DFT results

When bismuth palladium fluoride (Bi2PdF8) in C2/m is calculated with r2SCAN+rVV10, the average palladium spin moment with its induced spin polarisation included is 2 μB. We ran r2SCAN+U+rVV10 on cobalt manganese oxide (CoMn2O6) in C2/m and found that its average cobalt spin moment with its induced spin polarisation included is 1 μB and its average manganese spin moment with its induced spin polarisation included is 3 μB. When ZnMnTi2O6 in R3 is calculated with r2SCAN+U, the average manganese spin moment with its induced spin polarisation included is 5 μB. We ran r2SCAN+U on Fr2CoSiO4 in Cmc2_1 and found that its average cobalt spin moment with its induced spin polarisation included is 3 μB. We ran r²SCAN on ZnPdScO4 in C2/c and found that its average palladium spin moment with its induced spin polarisation included is 1 μB. We ran r2SCAN+rVV10 on NiC6N2H4Br2 in Pmc2_1 and found that its average nickel spin moment with its induced spin polarisation included is 2 μB. We ran r2SCAN+U on barium manganese tantalum oxide (Ba3Mn2TaO9) in C2/m and found that its average manganese spin moment with its induced spin polarisation included is 3.5 μB. We ran r2SCAN+U on lithium cobalt tin oxide (Li2CoSn3O8) in R-3m and found that its average cobalt spin moment with its induced spin polarisation included is 3 μB. We ran r2SCAN+U+rVV10 on MnGa2I2Br6 in C2/m and found that its average manganese spin moment with its induced spin polarisation included is 5 μB. When copper nickel fluoride (Cu2NiF8) in P2_1/c is calculated with r2SCAN+U, the average nickel spin moment with its induced spin polarisation included is 2 μB. We ran r²SCAN on ScNi4Au intermetallic in F-43m and found that its average nickel spin moment with its induced spin polarisation included is 0.31 μB. We ran r2SCAN+U on cesium barium cobalt fluoride (CsBa2Co2F11) in I-4m2 and found that its average cobalt spin moment with its induced spin polarisation included is 4 μB. We ran r2SCAN+U on alpha-iron(II) sulfate in Cmcm and found that its average iron spin moment with its induced spin polarisation included is 4 μB.